Simulation summary

Within DFT-r2SCAN, Ir3La2RuSi4 (space group P-4m2, No. 115) is found to have an average atomic basin volume of lanthanum from Bader analysis of 19.4 Å^3, an average atomic basin volume of ruthenium from Bader analysis of 18.8 Å^3, an average atomic basin volume of iridium from Bader analysis of 23.5 Å^3 and an average atomic basin volume of silicon from Bader analysis of 12.0 Å^3.
Within DFT-r2SCAN, AsAuLa (space group P6_3/mmc, No. 194) is found to have an average atomic basin volume of lanthanum from Bader analysis of 21.9 Å^3, an average atomic basin volume of gold from Bader analysis of 24.8 Å^3 and an average atomic basin volume of arsenic from Bader analysis of 25.7 Å^3.
Within DFT-r2SCAN, MoPd9Zn2 (space group P4/mmm) is found to have an average atomic basin volume of molybdenum from Bader analysis of 13.1 Å^3, an average atomic basin volume of palladium from Bader analysis of 15.5 Å^3 and an average atomic basin volume of zinc from Bader analysis of 11.5 Å^3.
GeMn3Rh4 (space group I4/mmm, No. 139) was studied in DFT-r2SCAN, where its average atomic basin volume of manganese from Bader analysis equals 10.2 Å^3, its average atomic basin volume of rhodium from Bader analysis equals 16.8 Å^3 and its average atomic basin volume of germanium from Bader analysis equals 12.7 Å^3.
Within r2SCAN+U, MgNiCm2O6 (space group R-3, No. 148) is found to have an average atomic basin volume of magnesium from Bader analysis of 4.2 Å^3, an average atomic basin volume of nickel from Bader analysis of 6.4 Å^3, a Bader basin volume averaged over Cm sites of 16.1 Å^3 and an average atomic basin volume of oxygen from Bader analysis of 11.3 Å^3.
Within DFT-r2SCAN, F9K3Li2Pt (space group P-3m1, No. 164) is found to have an average atomic basin volume of potassium from Bader analysis of 18.2 Å^3, an average atomic basin volume of lithium from Bader analysis of 3.1 Å^3, an average atomic basin volume of platinum from Bader analysis of 11.9 Å^3 and an average atomic basin volume of fluorine from Bader analysis of 14.6 Å^3.
Within DFT-r2SCAN, FeMn2V3 (space group P4/mmm, No. 123) is found to have an average atomic basin volume of vanadium from Bader analysis of 11.5 Å^3, an average atomic basin volume of manganese from Bader analysis of 14.9 Å^3 and an average atomic basin volume of iron from Bader analysis of 15.2 Å^3.
Within DFT-r2SCAN, Ga9Ni2Sr (space group P6/mmm, No. 191) is found to have an average atomic basin volume of strontium from Bader analysis of 20.5 Å^3, an average atomic basin volume of nickel from Bader analysis of 13.6 Å^3 and an average atomic basin volume of gallium from Bader analysis of 18.1 Å^3.